First-principles data

α-cristobalite SiO2(101) with 4.9 single silanols per nm², reaction O-V(NMe2)3* → O-VH(NMe2)2* + MeN=CH2 (β-hydride elimination; following O-H* + V(NMe2)4 → O-V(NMe2)3* + HNMe2; the grafted V is bonded to one O of the surface), 1.63 nm² cell by RPBE//r2SCAN+rVV10 (remark: not checked against measurements; the reference surface isn't in its lowest form) -> energy barrier measured from the start of the path 2.44 eV, reverse barrier from the adsorbed products 0.69 eV, overall energy barrier including desorption (largest rise from any state to a later one) 2.44 eV